cubic cobalt diselenide, Cl substituting for Se, 6.25% Cl by GGA-PBE => length of lattice vector a 5.850 angstrom, average distance from the impurity site to the 4 nearest atoms 2.550 angstrom, relative variation of the volume per atom 0.154 %